DFT results

When SnS2 (space group P-3m1, #164) (trigonal 1T form) is calculated with r2SCAN+rVV10, the net Bader charge of S on the site with 3 Sn nearest neighbors is -0.84 e and the net Bader charge of Sn on the site with 6 S nearest neighbors is 1.67 e.